DFT results

The point defect Nb$_{\mathrm{Cu}}$ in η-Ti$_{4}$Cu$_{2}$O (1 in 8) was studied in r2SCAN meta-GGA, where its lattice constant a equals 11.46 Å, its mean distance from the doped site to its 12 nearest neighbours equals 2.744 Å and its change in volume per atom equals 1.909 %. The point defect Ga$_{\mathrm{Ge}}$ (next to 3 Si and 1 Sn) in ordered Sn$_{0.125}$Ge$_{0.25}$Si$_{0.625}$ in Pm, monoclinic (1 in 8) was studied in r2SCAN meta-GGA, where its lattice constant a equals 6.905 Å, its lattice constant b equals 3.978 Å, its lattice constant c equals 6.941 Å, its mean distance from the doped site to its 4 nearest neighbours equals 2.447 Å and its change in volume per atom equals 0.012 %. Within r2SCAN meta-GGA, Co$_{3}$PtCu$_{4}$ in P2/m, monoclinic is found to have a lattice constant a of 5.275 Å, a lattice constant b of 2.619 Å and a lattice constant c of 6.921 Å. Ti$_{2}$VGe$_{2}$ in P4/mbm, tetragonal was studied in r2SCAN meta-GGA, where its lattice constant a equals 6.564 Å and its lattice constant c equals 3.546 Å.